DFT results

Task: estimate the DFT-r2SCAN result for Ca2Si5N8 in Cc.
Answer: maximum directional lattice thermal conductivity at 300 K from the Boltzmann transport equation with r2SCAN 7.54 W/m-K

Task: estimate the DFT-r2SCAN result for ZnBe3Se4 in I-42m (temperature: 300).
Answer: maximum directional lattice thermal conductivity at 300 K from the Boltzmann transport equation with r2SCAN 26.11 W/m-K, isotopically pure average lattice thermal conductivity at 300 K (r2SCAN, BTE) 29.69 W/m-K, 4ph scattering rate Γ_4ph normalised by the total rate for heat-carrying modes at 300 K (BTE with r2SCAN force constants) 5.8 %, phonon mean free path at which the normalized cumulative κ_L reaches 0.5 (BTE with r2SCAN, T = 300 K) 189.2 nm, κ_ph,a (300 K, r2SCAN BTE) 26.11 W/m-K and b-axis κ_l at T = 300 K obtained by solving the BTE with the r²SCAN functional 26.11 W/m-K

Task: estimate the r²SCAN+rVV10 result for tetragonal AgIn₃Sb₂Te₂ in P-4m2, tetragonal (temperature: 300) (remark: without scattering by electrons).
Answer: maximum directional lattice thermal conductivity at 300 K from the Boltzmann transport equation with r2SCAN 2.94 W/m-K, isotopically pure average lattice thermal conductivity at 300 K (r2SCAN, BTE) 2.55 W/m-K, κ_ph,a (300 K, r2SCAN BTE) 2.94 W/m-K, b-axis κ_l at T = 300 K obtained by solving the BTE with the r²SCAN functional 2.94 W/m-K and r2SCAN BTE lattice thermal conductivity along c at 300 K 1.74 W/m-K

Q: What does DFT-r2SCAN give for cubic Zn₃CoS₄ in P-43m, cubic (temperature: 300) (remark: without scattering by spins)?
A: The maximum directional lattice thermal conductivity at 300 K from the Boltzmann transport equation with r2SCAN is 38.06 W/m-K, the isotopically pure average lattice thermal conductivity at 300 K (r2SCAN, BTE) is 42.06 W/m-K, the κ_ph,a (300 K, r2SCAN BTE) is 38.06 W/m-K, the b-axis κ_l at T = 300 K obtained by solving the BTE with the r²SCAN functional is 38.06 W/m-K and the r2SCAN BTE lattice thermal conductivity along c at 300 K is 38.06 W/m-K.